Ti4CrC5 (space group I4/m) by r2SCAN meta-GGA → volumetric mass density 5.11 g/cc, decomposition energy (negative if stable) 41 meV atom⁻¹, E_coh per atom 6.77 eV per atom, DOS at the Fermi level 0.27 per eV per atom
AgCd2InS4 (space group Cmmm) by r2SCAN+rVV10 → volumetric mass density 6.03 g/cc, decomposition energy (negative if stable) 26 meV atom⁻¹, E_coh per atom 3.25 eV per atom